When Al5C3N (#186) (+2% biaxial strain parallel to (0001)) is calculated with AK13, the calculated smallest direct gap is 2.037 eV.

When Ti2Pd2GeSi (#160) (+1.2% biaxial strain parallel to (0001)) is calculated with LDA, the calculated smallest direct gap is 1.160 eV.